HSE06 hybrid DFT predicts that Mg replacing Zr in m-ZrO2 (charge -1, spin 1/2, about C1 symmetry, nucleus: Zr with 7 O at 2.05 to 2.25 Å, 2.25 Å from the atom with the most spin) (remark: this charge is never the stable one) has a CQ(⁹¹Zr) of -29.1 MHz, a ηQ of 0.30, a spin density integrated over the atom's Voronoi cell of -0.013 electrons, a s-orbital spin population in the atom's PAW sphere of -0.002 electrons, a PAW-sphere p spin population of the atom of -0.001 electrons and a d-orbital spin population in the atom's PAW sphere of -0.009 electrons.
r2SCAN on HSE06 geometries predicts that La replacing Hf in HfZrO4 (Pc, No. 7) (polar orthorhombic phase, Hf and Zr in alternate (001) planes, charge +1, spin 1, about C1 symmetry, nucleus: Zr with 7 O at 2.03 to 2.28 Å, 7.62 Å from the atom with the most spin) (remark: a lower, rearranged state exists; the defect's images may have set the spin's place) has a CQ(⁹¹Zr) of 23.1 MHz and a spin density integrated over the atom's Voronoi cell of 0.007 electrons.